Computed values

Calculations on interstitial B in α-quartz SiO2 (space group P3221) (in its lowest form at each charge) with DFT-HSE06 (remark: a doubtful state; not checked against measurements) yield a slope of the formation energy with tensile biaxial strain in the (001) plane (charge +3, Fermi level at the valence band top) of 51 meV/%, a slope of the formation energy with tensile strain under uniaxial stress along [100] (charge +3, Fermi level at the valence band top, minimum over orientations) of 22 meV/% and a slope of the formation energy with tensile strain under uniaxial stress along [100] (charge +3, Fermi level at the valence band top, maximum over orientations) of 27 meV/%.